Computed values

Cu (space group Fm-3m), Ru_Cu-C_i pair, supercell of 108 sites, pair distance 1.84 Å, 4 shared host neighbours, C with 5 neighbouring Cu; DFT-r2SCAN; excess relaxation volume of the pair over the two separated defects combined: 0.4 Å3; greatest distance moved by a host atom: 0.15 Å; Bader charge on Ru: 0.00 e; closest Ru-Cu contact: 2.53 Å; Ru off-site displacement: 0.09 Å; Bader charge on C: -0.86 e